Calculated properties

* amorphous InGaZnO$_{4}$ with a surface OH density of 6.9 nm⁻², In atom (bonded to 2 O of the surface) of intact adsorbed InCp, coverage 0.86 per nm²: r2SCAN+rVV10 (remark: one small patch, and a learned potential made the glass; the surface is metastable, as it has a lower form; partly dissociated, with a bond stretched by over 18%) shortest bond length In-O (to the surface) 2.23 Å, longest bond length In-O (to the surface) 2.40 Å, height above the adsorbate-free surface's top heavy atom 1.6 Å